Calculated properties

An O dopant on a N site (O(N)) (next to 1 Ga and 3 In) in rhombohedral ordered In0.5Ga0.5N in R3m (on 1 of 14 sublattice sites) was studied in MACE-MPA-0 (machine-learned potential), where its substitution energy equals -2.92 eV.

Within GGA-PBEsol, Pd2PtAu7Ag in Cm is found to have an energy of formation of -0.04 eV/atom.

monoclinic ordered Mg0.4Zn0.6S0.8Se0.2 in Cm was studied in HSE, where its volume equals 21.7 Å³/atom.

A neutral Mg-on-Sc antisite in MgScPd4Sn2 in R-3m (32-atom cell, from the pure elements) was studied in HSE (remark: doubtful: it includes the strain energy of another functional's geometry), where its defect formation energy equals 0.86 eV.

The (101) surface plane of tetragonal Hf5Fe4Pd in P4/mmm (12.1 Å thick film) was studied in r²SCAN, where its mean distance to the nearest neighbour equals 2.607 Å, its distance between the film's outermost nuclei equals 11.15 Å and its shortest distance between two atoms equals 2.445 Å.

The (001) surface of LiTiSi2O6 in C2/c (5.0 Å film) was studied in r2SCAN+D3(BJ), where its electron affinity equals 4.49 eV.

Within PET-MAD-S 1.6 (machine-learned potential), Pb4MgSeS4 in I4/m is found to have a bulk modulus of 48 GPa.

Within r²SCAN, orthorhombic ScHfZr2Ti4 in Amm2 is found to have a density of 6.119 g/cm³, a mean distance to the nearest neighbour of 2.980 Å, a lattice constant a of 4.836 Å, a lattice constant b of 6.247 Å, a lattice constant c of 10.73 Å and a mean distance from Zr to its 12 nearest neighbours of 3.072 Å.